Simulation summary

Within r2SCAN meta-GGA, In₄AuPdLa₁₂ [P6̄2m, #189] (-0.75% biaxial strain in the (0001) plane) is found to have a unit cell dimension a of 9.025 Å, a lattice parameter c of 8.138 Å, a crystallographic density Dx of 7.028 g/cm³, a mean nearest-neighbour distance of 3.231 Å, a shortest In nearest-neighbour distance of 3.393 Å and a d_max from In to its first coordination shell of 3.733 Å.
PdFe₂Ti₃ [P4/mmm, #123] was studied in rSCAN, where its ΔHf equals -0.32 eV/atom.